Task: estimate the DD-r2SCAN result for interstitial Ru in monoclinic HfO2 [P21/c] (net spin 1 μB at charge +3 and 2 μB at charge +2) (remark: a lower electronic state was found; the spin is unsure; the host also self-traps holes; such values missed their lab check).
Answer: E_em for hole capture at q = +2 (vertical, if radiative) 0.80 eV and vertical valence-band-to-defect transition energy, initial charge +3 4.39 eV